1. sinoite (disilicon dinitride oxide), antimony replacing silicon (SbSi), charge 0, spin 1/2, about C1 symmetry, nucleus: N with 2 Si at 1.71 to 1.72 Å and 1 Sb at 2.02 Å, 2.02 Å from the atom with the most spin: PBEsol on HSE06 geometries isotropic part of the nitrogen-14 hyperfine tensor 9.38 MHz, ¹⁴N anisotropic hyperfine constant b (A∥ = a + 2b) 1.23 MHz, e²Qq/h (¹⁴N) -2.66 MHz, Voronoi spin population of the atom 0.023 electrons
2. tetragonal germania, tin replacing germanium (SnGe): DFT-r2SCAN Bader charge on Sn for defect charge state q = 0 2.69 e
3. H_i in low-density a-InGaZnO4 (ρ = 5.24 g/cm³), realization no. 8 of the 168-atom cell, electron chemical potential at the CBM, atomic reference ½H2: DFT-HSE06 (remark: a learned potential made the glass; the activation energy is too high, to judge by measurements) combined formation (lowest) and long-range migration energy, E_f + Eb, in the +1 charge state 0.53 eV
4. gas-phase DEA reaction SnH3Cl + e⁻ → SnH2Cl + H⁻: B2GP-PLYP-D3(BJ)//ωB97X-D3(BJ) (remark: not checked against measurements) thermodynamic threshold (T = 0 K) 2.56 eV
5. Cl_O in amorphous In-Zn oxide (In:Zn = 2:1), site: O, original bond lengths: O–Zn 1.96 and 2.04 Å, O–In 2.13 and 2.20 Å: DD-PBE0 (remark: a learned potential made the glass; not checked against measurements; one site in one model) O vacancy filling energy relative to ½Cl2 (q = 0 empty, q = +1 filled, EF at the CBM, negative if exothermic) -1.53 eV, O vacancy filling energy relative to ½Cl2 (q = +2 empty, q = +1 filled, EF at the CBM, negative if exothermic) -1.47 eV
6. C on the Si site at the (110) twin boundary in MnP-type NiSi, 2.94 solutes per nm² of boundary: LAK + Landauer transport (remark: the same calculation in r2SCAN missed its lab check on pure metals' clean boundaries) excess specific resistance relative to the clean boundary 0.79 fΩ m², RA product 1.98 fΩ m², R̄ 54.2 %, Landauer G/A 0.2741 ×10¹⁵ S/m²
7. the gas-phase reaction InEt3 → InHEt2 + C2H4: ωB97M-V//PBE0-D3(BJ) (remark: not checked against measurements) single-step enthalpy barrier at 298 K 141.5 kJ/mol, single-step Gibbs free energy barrier at 298 K and 1 bar 149 kJ/mol, single-step Gibbs free energy barrier at 500 K and 1 bar 152 kJ/mol, single-step Gibbs free energy barrier at 700 K and 1 bar 155 kJ/mol
8. hexagonal ZnS (zinc sulphide) (space group P63mc), glide on (10-10) with slip vector 1/3[-12-10], short-spacing cut, adjacent atomic layers separated by 1.10 Å: HSE06 on r2SCAN geometries (remark: not checked against measurements) unstable stacking-fault energy, also relaxed sideways 1043 mJ/m²
9. cubic yttria (space group Ia-3), oxygen–hydrogen defect pair (O_{i}–H_{i}), q = -1: DFT-r2SCAN (remark: such values missed their lab check) initial-state chemical shift of the O 1s binding energy with respect to the defect-free host, averaged over 2 atoms located 3.5 Å from the center of the defect -0.19 eV, initial-state O 1s BE shift vs. pristine bulk (one atom, 3.6 Å from defect center) -0.25 eV
10. free pair of neutral krypton and osmium atoms, CM-frame energies, classical scattering off the repulsive wall of the lowest electronic state found: scalar-relativistic ωB97M-V (remark: not checked against measurements) momentum-transfer cross section at 100 eV 5.00 Å², momentum-transfer cross section at 300 eV 3.24 Å², momentum-transfer cross section at 1000 eV 1.83 Å², momentum-transfer cross section at 3000 eV 1.01 Å²
11. C2H2 on Co/Si-terminated CoSi(100): detailed balance with unit sticking on RPBE//rev-vdW-DF2 (remark: the same calculation in rev-vdW-DF2 missed its lab check on binding energies) log₁₀ of the desorption rate coefficient in s⁻¹ at 200 °C 3.7, log₁₀ of the desorption rate coefficient in s⁻¹ at 300 °C 6.0, log₁₀ of the desorption rate coefficient in s⁻¹ at 400 °C 7.7
12. threefold-coordinated Ge atom with one dangling bond and three O neighbours, near the interface between GeO2 and Ge(001), 3.7 Å into the amorphous GeO2 from interface 2, total charge 0, reaction: Ge• + NH3 → Ge-NH2 + H: DFT-r2SCAN (remark: one path at one site in one model; the bonds that change differ from those named; an end point may not be fully relaxed; the end is hardly a minimum; the products have a lower arrangement; not checked against measurements) Ea,rev 0.00 eV
13. gas-phase dissociative ionization e⁻ + HfMeCl2 → HfMeCl⁺ + Cl + 2 e⁻: PBE0-D3(BJ)//ωB97X-D3(BJ) (remark: not checked against measurements) thermodynamic threshold (T = 0 K) 12.12 eV
14. Mn monomer at a close-packed step on Cu(100): transition-state theory on RPBE with r2SCAN+rVV10's prefactor (remark: the same calculation in r2SCAN+rVV10 missed its lab check on barriers; the prefactor is assumed, and may be tenfold off) exchange rate per path for step descent at 25 °C 120000 s⁻¹, exchange rate per path for step descent at 100 °C 3.9e+06 s⁻¹, exchange rate per path for step descent at 250 °C 2e+08 s⁻¹, exchange rate per path for step descent at 400 °C 1.7e+09 s⁻¹
15. 180° domain wall on the (100) plane of Pca2_1 Hf0.5Zr0.5O2, with the tetragonal pattern kept and the polar layers in register, cations ordered in planes that alternate along c, at +1% biaxial strain across the polar axis: DFT-PBEsol (remark: not checked against measurements) domain wall energy density 199.4 mJ/m², areal energy barrier for the whole domain wall to move by one step, oxygen not leaving its cation tetrahedron 114.7 mJ/m², change in polarization across the wall, with oxygen staying in its cation tetrahedron 101.8 μC/cm²
16. amorphous In-Zn oxide (In:Zn = 1:1), O atom (bonded to 2 In and 2 Zn; 2.39 Å from the defect) at an O vacancy holding one H (charge +1; as H on metal; the missing O was bonded to 3 In and 1 Zn; nearest metals In at 2.0 Å, In at 2.3 Å, In at 2.5 Å, Zn at 2.6 Å and Zn at 2.6 Å): HSE06 on r2SCAN geometries (remark: such values missed their lab check; a learned potential made the glass) NQCC C_Q for ¹⁷O 1.17 MHz